First-principles data

Within r2SCAN+rVV10, the reaction Al(iBu)3 → C12H26Al* + H* (by C-H scission; Al(iBu)3 = triisobutylaluminium) at a full inhibitor layer of aniline (bound by aniline → C6H6N* + ½ H2; 5.4 per nm²) on clean Cu(111) surface (A = 1.48 nm² per cell) (remark: a surface atom is drawn up, over an unknown barrier; an unconfirmed saddle) is found to have a Bader net atomic charge of the reacting Cu at the saddle point of 0.57 e, a Bader net atomic charge of the reacting C at the saddle point of -0.05 e and a Bader net atomic charge of the reacting H at the saddle point of -0.43 e.